Computed values

Crystal & System & Method & Remark & Result \\
\hline
unsupported 8-cation-layer ZrO$_{2}$ (112) slab cleaved from the tetragonal P42/nmc phase & indexed with a = 3.6 Å, b = 3.6 Å, c = 5.2 Å, coverage of 1 HCl per 37 Å² on each surface & r²SCAN+rVV10 & not checked against measurements; it may have no barrier to the lower form; sensitive to the arrangement of H; only metastable; the k-mesh can miss a band edge & electron affinity χ referenced to the bulk CBM on the side with the higher vacuum level 4.28 eV; E$_{ea}$ relative to the bulk conduction-band edge (face with the lower vacuum energy) 4.04 eV \\
free-standing (001) slab of polar orthorhombic (Pca21) HfO$_{2}$ with 6 cation layers & polar c axis, NH$_{2}$⁻ groups added to the positive face and H⁺ ions to the negative face, 1 of each per 26 Å² surface cell & r²SCAN+rVV10 & not checked against measurements; sensitive to the arrangement of H; the k-mesh can miss a band edge & electron affinity E$_{vac}$ − E$_{C}$ (bulk E$_{C}$, surface with positive bound polarization charge) 0.57 eV; E$_{vac}$ − E$_{CBM}$(bulk) at the negative polar face 1.86 eV \\
a free-standing (001) film of 6 cation layers cut from monoclinic (P21/c) Hf0.5Zr0.5O2 & Hf and Zr in alternate planes, with 2 × (O replaced by NH) on each face per 27 Å² cell & one-shot HSE06 on r²SCAN+rVV10 orbitals and geometries & not checked against measurements; sensitive to the arrangement of H; the k-mesh can miss a band edge & electron affinity χ referenced to the bulk CBM on the side with the higher vacuum level 1.45 eV; E$_{ea}$ relative to the bulk conduction-band edge (face with the lower vacuum energy) 1.04 eV \\